Within DFT-LDA, the (010) surface of HFeSe2 (Pnnm) (5.9 Å film) is found to have a WF of 5.11 eV.
Within r2SCAN meta-GGA, an In substitutional on Zn in Mg₅Zn₂O₇ (C2/m) (1/6 substitution) is found to have a unit-cell edge length a of 9.562 angstrom, a lattice parameter b of 4.255 angstrom, a c-axis lattice parameter of 6.751 angstrom, a mean dopant-site bond length (CN = 6) of 2.212 angstrom and an atomic volume change ΔΩ/Ω_0 of 3.175 %.
Within PBE+D3(BJ), a neutral In-on-Ga antisite in InGaO₃ (R3̄) (simulation box of 40 atoms) is found to have a computed largest spacing between adjacent energy levels near the Fermi level of 1.538 eV and a computed gap between the highest occupied and lowest unoccupied levels of 1.538 eV. In experiments on undoped InGaO3 (β-Ga2O3 type, C2/m), the band gap is 3.3 eV (approximate).
Within DFT (PBEsol), the (100) Sr₂MgB₂O₆ surface (C2/m) (8.0-Å-thick slab) (remark: doubtful: it includes the strain energy of another functional's geometry) is found to have a surface energy σ of 0.97 J/m2.
Tl₃AsSe₂S (Cm) was studied in MACE-MPA-0 (machine-learned potential), where its polycrystalline shear wave velocity equals 0.712 km s⁻¹ and its Debye temperature from elastic constants equals 75.77 K.
the (110) HfCu surface (Pm3̄m) (9.0-Å-thick slab) was studied in DFT (PBE) (remark: doubtful: it includes the strain energy of another functional's geometry), where its surface energy σ equals 1.75 J/m2.
Within rev-vdW-DF2, a neutral Mo-on-W antisite in WMoCuAl5 (Cmmm) (under +1.5% of biaxial strain in the (110) plane (on the ordered crystal's own axes), 32-atom cell, from the pure elements) (remark: doubtful: it includes the strain energy of another functional's geometry) is found to have a defect formation energy of -0.56 eV.
A two-dimensional (2D) nanosheet of HfSSe (P2/m) (3-layer) was studied in r2SCAN+D3(BJ), where its harmonic average of the effective mass of holes over crystal directions equals 0.209 mₑ.
O substituting for N (site 2 of 4) in YSc2N3 (Pmmm) (1 in 12) was studied in DFT (PBEsol), where its computed gap between the highest occupied and lowest unoccupied levels equals 0.000 eV.
Within PBE+D3(BJ), HfZrSnSe6 (P312) is found to have a bulk modulus of 32 GPa.
MgZn₄O₅ (I4/mmm) was studied in DFT (PBEsol), where its V/N equals 9.6 Å3/atom.
the (110) GdC₂ surface (I4/mmm) (7.8-Å-thick slab) was studied in DFT (PBEsol) (remark: not the ground state), where its magnetic moment per atom equals 2.31 μB/atom.